Computed values

When Mo2Te3 [Cmcm, #63] is calculated with r2SCAN+rVV10, the calculated density is 7.53 g/cm^3, the energy above the lowest-energy combination of other phases is 96 meV per atom, the energy of cohesion is 4.10 eV atom⁻¹ and the N(E_F) is 0.53 per eV per atom.

When Cd3IrO6 [P-31c, #163] is calculated with r²SCAN, the E(lowest collinear) − E(spin spiral) is 2.3 meV per magnetic atom, the turn angle per unit length of the magnetic spiral is 430 ° per nm, the spin-spiral period is 8 Å and the spin-spiral turn angle between the closest neighbors that turn, measured from collinear alignment is 60 degrees.

When FeCo5Al6As2 [Cm, #8] is calculated with r²SCAN, the calculated E_gap is 0.00 eV.

We ran r2SCAN+U on Ni3Fe3O8 [Imma, #74] and found that its calculated density is 5.44 g/cm^3, its energy above the lowest-energy combination of other phases is 29 meV per atom and its N(E_F) is 0.31 per eV per atom.